{"formula": "Pt2CuIn", "sg": "No. 123", "xc": "r2SCAN", "calculated band gap [eV]": 0.0}